Computed values

orthorhombic ScAu4In intermetallic (Cmmm) was studied in DFT-r2SCAN, where its volume-specific absorption cross-section σ_abs/V of a small sphere in H₂O (400–700 nm) equals 13 μm²/μm³ and its volume-specific absorption cross-section σ_abs/V of a small sphere in H₂O (700–1350 nm) equals 5.8 μm²/μm³.
Within r2SCAN with spin–orbit coupling, triclinic CdPuO4(OH)2 (P1) is found to have a r2SCAN+SOC band gap of 0.58 eV.
Within DFT-r2SCAN, monoclinic Mg2PSe (Cm) is found to have a mean Mg Bader volume of 6.9 Å^3, a mean P Bader volume of 36.7 Å^3 and a mean Se Bader volume of 46.1 Å^3.
triclinic silver chromium oxide Ag2Cr2O7 (P-1) was studied in DFT-HSE06, where its calculated smallest direct gap equals 2.55 eV and its calculated band gap with SOC equals 2.46 eV.
triclinic C13H13BrN2O3 (P-1) was studied in r2SCAN+rVV10, where its formation energy from the elements equals -0.19 eV/atom.
hexagonal vanadium sulfide VS2 (P-6m2) was studied in DFT-HSE06, where its calculated bandgap energy equals 0.93 eV.
Within DFT-r2SCAN, NdMgSi2 (I41/amd) is found to have a Fermi-level DOS projected onto Nd 5d orbitals (per eV per Nd atom) of 0.39 and a Fermi-level DOS projected onto Si 3p orbitals (per eV per Si atom) of 0.18.
Within DFT-r2SCAN, trigonal LaBiO2S (P3m1) is found to have a La 5d electron count per atom (filled states) of 1.3, a normalized first moment of the occupied La 5d projected density of states about the VBM of -2.53 eV, a La 4f electron count per atom (filled states) of 0.2, a normalized first moment of the occupied La 4f projected density of states about the VBM of -1.59 eV, a Bi 6s electron count per atom (filled states) of 1.9 and a normalized first moment of the occupied Bi 6s projected density of states about the VBM of -8.50 eV.
Within r2SCAN with spin–orbit coupling, cubic sodium zinc bromide Na6ZnBr8 (Fm-3m) is found to have a hole-band spin splitting of 0.00 meV, a valence-band spin-splitting coefficient α of 0.00 eV Å, a spin splitting of the conduction band of 0.00 meV and a spin-splitting parameter α of the conduction band of 0.00 eV Å.
Within DFT-r2SCAN, tetragonal potassium cerium copper sulfide KCe2CuS5 (I4/mcm) is found to have a hull distance of 69 meV/atom, a cohesive energy E_c of 4.74 eV/atom and a ρ of 4.49 g/cm³.
Within DFT-r2SCAN, cubic HfOS (P2_13) is found to have an EFG V_zz (Hf) of 15.0 ×10²¹ V/m², an asymmetry parameter of the electric field gradient at Hf of 0.00, a size of the Hf NMR quadrupolar coupling C_Q of 1221 MHz, a highest zero-field quadrupole resonance frequency of the Hf nuclei of 262 MHz, an EFG V_zz (O) of -2.58 ×10²¹ V/m² and an asymmetry parameter of the electric field gradient at O of 0.00.
Within DFT-r2SCAN, monoclinic CaAg11Zn intermetallic (C2/m) is found to have a mean Ca Bader volume of 15.1 Å^3, a mean Ag Bader volume of 19.3 Å^3 and a mean Zn Bader volume of 14.2 Å^3.
Within DFT-r2SCAN, tetragonal tantalum germanide Ta5Ge3 (I4/mcm) is found to have a CIELAB lightness L* of 76, a CIELAB a* of -1, a b* coordinate in CIELAB colour space of 4 and a C*_ab of 4.
CsNaBr2 (P4/nmm) was studied in r2SCAN+rVV10, where its VB1–VB2 splitting equals 0.00 eV.
Within DFT-r2SCAN, tetragonal VPd9In2 intermetallic (P4/mmm) is found to have a V 3d electron count per atom (filled states) of 3.6, a centroid of the occupied V 3d PDOS (E_F = 0) of -2.03 eV, a Pd 4d electron count per atom (filled states) of 9.3, a centroid of the occupied Pd 4d PDOS (E_F = 0) of -2.72 eV, an In 5s electron count per atom (filled states) of 1.1 and a centroid of the occupied In 5s PDOS (E_F = 0) of -5.87 eV.
Within r2SCAN+rVV10, monoclinic potassium yttrium actinium selenide K3YAc2Se6 (C2/m) is found to have a mean K Bader volume of 22.0 Å^3, a mean Y Bader volume of 16.0 Å^3, a mean Ac Bader volume of 25.7 Å^3 and a mean Se Bader volume of 42.2 Å^3.